According to r2SCAN, LaCu4Ga (Cmmm) has a V/N of 16.1 Å3/atom.

According to r2SCAN, Ba6V12O37 (P1) has a mass density of 3.94 g/cm³, a decomposition energy (negative if stable) of 24 meV per atom and a cohesive energy of the solid of 5.92 eV per atom.

At the HSE06 level, SnCa2ON2 (P-3m1) shows a calculated E_gap of 3.36 eV.

At the r2SCAN level, the (103) surface of LiBiO3 (Pnna) shows a surface formation energy of 0.96 J/m².

At the r2SCAN level, Rh2FeSc (Fm-3m) shows a V/N of 14.8 Å3/atom.

At the r2SCAN+rVV10 level, ZnY2Te4 (Pnma) shows a V/N of 33.4 Å3/atom.

At the G0W0 with spin-orbit coupling level, GaInAsP (R3m) shows a calculated E_gap of 1.12 eV.

According to r2SCAN, CuPt8Ni3 (C2/m) has a V/N of 13.9 Å3/atom.

At the r2SCAN level, NaWO3 (C2/m) shows a calculated E_gap of 0.00 eV.

According to r2SCAN+rVV10, the (001) surface of NaCa3AlAs2Se2 (P21/c) has an ionization potential of 3.58 eV.

At the r2SCAN, averaged at 300 K, over all directions level, ZnMg3S4 (Pmn2_1) shows a ⟨m_h*⟩ of 1.55 m_e.

At the r2SCAN level, Al3Pt6Ge2Si (P2_1) shows a formation energy per atom of -0.81 eV per atom.